Simulation summary

[r²SCAN] RbHg(OCN)3 in Pnma: effective hole mass parallel to b = 3.9 m0, hole effective mass along the a axis = 4.4 m0
[r²SCAN] FeCoIr3 in R3m: bare conduction-electron plasma energy Ep = 6.29 eV, minimum unscreened plasma energy over polarizations = 3.39 eV, LSPR quality factor −ε′/ε″ (λ = 633 nm) = 0.70, solar energy absorption of an opaque layer = 25 %, visible transmittance T_vis at a film thickness of 10 nm = 14 %, bandwidth of hyperbolic dispersion = 0.00 eV